Calculated properties

crystal & symmetry & case & method & remark & result \\
\hline
Al$_2$In$_4$P$_2$As$_3$Sb & P1 & - & PBEsol & doubtful: the gap is so narrow that the bands may be inverted & directionally averaged hole effective mass (harmonic mean) 0.108 mₑ \\
Pb$_4$HfZrTi$_2$O$_{12}$ & I4mm & - & PBEsol & - & directionally averaged hole effective mass (harmonic mean) 0.515 mₑ; energy of mixing ΔE$_{mix}$ (reference states: Pb$_2$ZrTiO$_6$ and Pb$_2$HfTiO$_6$, both in space group P4mm) 0.255 meV/atom \\
In$_2$TeSe & Cm & freestanding sheet, thickness of 2 layers & rev-vdW-DF2 & - & directionally averaged hole effective mass (harmonic mean) 1.547 mₑ \\
Bi$_4$S$_5$Te & C2/m & - & PBE+D3 & - & directionally averaged hole effective mass (harmonic mean) 0.416 mₑ \\